First-principles data

## orthorhombic TlPdBr$_{3}$ (Pmma, No. 51)
r2SCAN+rVV10 results
V/N: 27.5 Å³ per atom

## hexagonal CsTiBr$_{3}$ (P6$_{3}$/mmc, No. 194)
r2SCAN+U+rVV10 results
remark: the magnetic order is undecided
net magnetization: 0.00 μB/atom

## monoclinic ZnAu$_{2}$RhO$_{4}$ (P2/m, No. 10), compare: mixture
LDA results
LDA equilibrium volume: 11.88 Å³ per atom
LDA formation energy: -0.906 eV atom⁻¹

## monoclinic CrV$_{2}$SbO$_{8}$ (C2/m, No. 12)
HSE results
computed E$_{g}$ (direct): 2.40 eV
ρ$_{calc}$: 5.48 g/cc